Simulation summary

Compound	System	Method	Remark	¹⁷O quadrupolar coupling constant C_Q [MHz]
InGaZnO₄ in the amorphous state	O atom (bonded to 2 In and 1 Ga; 2.89 Å from the defect) at interstitial H (charge -1; as a hydroxyl; nearest metals Ga at 2.3 Å, Ga at 2.5 Å, Zn at 2.8 Å, In at 2.9 Å and In at 3.0 Å)	LAK on r2SCAN geometries	such values missed their lab check; a learned potential made the glass; it may ionize in a larger cell; metals trap two of the electrons, and in HSE06 such forms are almost never as stable as charge +1; includes a lasting rearrangement of the glass	-5.00